Calculated properties

At the HSE level, a nearest-neighbor O_N–Si_B pair in cubic boron nitride (charge +1, spin 1/2, about Cs symmetry, nucleus: B with 4 N at 1.55 to 1.57 Å, 2.39 Å from the atom with the most spin, mean of 2 alike) (remark: this charge is never the stable one; in a test radical the isotropic part was over 25% off the all-electron value) shows a principal ¹¹B hyperfine value (smallest in size) of 14.5 MHz, a principal ¹¹B hyperfine value (middle in size) of 15.3 MHz, a principal ¹¹B hyperfine value (largest in size) of 20.6 MHz and a core-polarization part of the isotropic ¹¹B hyperfine coupling of -1.47 MHz.